Calculated properties

Formula; Space group; System; Functional; Result
NbP (niobium phosphide); I41md; free-standing [100] NW (diameter 0.61 nm), 6 atoms per unit cell, composition Nb3P3; r2SCAN; "share of the bulk's bonds lost in the ideal cut (bonds of up to 3.06 Å) 33 %; share of undercoordinated atoms in the ideal cut 100 %"
RhAl; Pm-3m; free-standing 0.57 nm diameter [111] nanowire, 10 atoms per repeat, as Al5Rh5; r2SCAN; "share of the bulk's bonds lost in the ideal cut (bonds of up to 3.09 Å) 46 %; share of undercoordinated atoms in the ideal cut 100 %"
CuAl2 (copper dialuminide); I4/mcm; free-standing [110] NW (diameter 1.35 nm), 84 atoms per unit cell, composition Al56Cu28; r2SCAN; "share of the bulk's bonds lost in the ideal cut (bonds of up to 3.06 Å) 18 %; share of undercoordinated atoms in the ideal cut 60 %"
WSi2 (tungsten disilicide); I4/mmm; free-standing [001] NW (diameter 0.63 nm), 18 atoms per unit cell, composition W6Si12; r2SCAN; "share of the bulk's bonds lost in the ideal cut (bonds of up to 3.13 Å) 33 %; share of undercoordinated atoms in the ideal cut 100 %"
TaAs; I41md; free-standing 1.28 nm diameter [110] nanowire, 36 atoms per repeat, as Ta18As18; r2SCAN; "share of the bulk's bonds lost in the ideal cut (bonds of up to 3.13 Å) 18 %; share of undercoordinated atoms in the ideal cut 56 %"
Nb (niobium); Im-3m; free-standing [111] NW (diameter 1.97 nm), 48 atoms per period; r2SCAN; "share of the bulk's bonds lost in the ideal cut (bonds of up to 3.45 Å) 14 %; share of undercoordinated atoms in the ideal cut 44 %"
TiN (titanium nitride); Fm-3m; free-standing [111] NW (diameter 0.63 nm), 24 atoms per unit cell, composition Ti12N12; r2SCAN; "share of the bulk's bonds lost in the ideal cut (bonds of up to 2.54 Å) 33 %; share of undercoordinated atoms in the ideal cut 75 %"
Co (cobalt); P63/mmc; free-standing [0001] NW (diameter 0.85 nm), 22 atoms per period; PBEsol; "share of the bulk's bonds lost in the ideal cut (bonds of up to 2.92 Å) 27 %; share of undercoordinated atoms in the ideal cut 82 %"